First-principles data

According to r2SCAN, rhombohedral ordered Sc0.4In0.2Al0.4N (R-3m) (pressure: 4 GPa) has a calculated minimum vertical band gap of 2.100 eV.
At the r2SCAN+D3(BJ) level, triclinic NS2O (P-1) (pressure: 6 GPa) shows a lowest optical phonon frequency at Γ (imaginary shown as negative) of 41.34 cm⁻¹.
According to PET-OMAD-S (machine-learned potential), rhombohedral MoNbCN (R3m) (pressure: 10 GPa) has a lowest optical phonon frequency at Γ (imaginary shown as negative) of 185.9 cm⁻¹.
According to LDA, Tl2Cu6SeS3 (Cm) (remark: doubtful: the gap is so narrow that the bands may be inverted) has an electron band mass of 0.32 m_0.